First-principles data

crystal	space group	system	method	remark	¹³⁹La Fermi contact hyperfine coupling [MHz]	anisotropic ¹³⁹La hyperfine coupling constant b (A∥ = a + 2b) [MHz]
o-HfO2	Pca2_1, #29	defect pair of tantalum at the hafnium position and lanthanum at the hafnium position, charge -3, spin 1/2, about C1 symmetry, nucleus: La with 8 O at 2.23 to 2.57 Å, part of the defect, 3.59 Å from the atom with the most spin	PBEsol on HSE06 geometries	hardly checked against measurements for such a metal; the electron may be partly the host's own; the isotropic part lacks core polarization	0.70	0.74
hexagonal La2O3	P-3m1	Al on La's site next to interstitial H, charge 0, spin 1/2, about C1 symmetry, nucleus: La with 7 O at 2.33 to 2.80 Å and 1 H at 2.69 Å, with the most spin	r2SCAN on HSE06 geometries	this charge is never the stable one; the cell is far too small for this state; the isotropic part lacks core polarization	61.7	9.91